Simulation summary

Calculations on CoGaSe₃ in P3̄m1, no. 164 with r2SCAN+rVV10 yield a total magnetic moment per atom of 0.0 μB/atom.
With r2SCANh, we obtain for K2NaCr3H12 in C2/c a total magnetic moment per atom of 0.0 μB/atom.
Calculations on double perovskite Ba₂ScOsO₆ with DFT-r2SCAN yield a total magnetic moment per atom of 0.0 μB/atom.
Calculations on Ti6IrCu in Pm-3 with DFT-r2SCAN yield a total magnetic moment per atom of 0.0 μB/atom.